- Ta₃N₂ (space group No. 167): r²SCAN density 15.45 g/cm3, E_compound − E_competing phases 101 meV per atom, cohesive energy 7.75 eV per atom, DOS at E_F 0.45 per eV per atom
- Nd2Se3 (space group Pnma): HSE06+D3 density 6.86 g/cm3, E_compound − E_competing phases -96 meV per atom; vs measured: Nd2Se3 (I-43d): density 6.67 g/cm³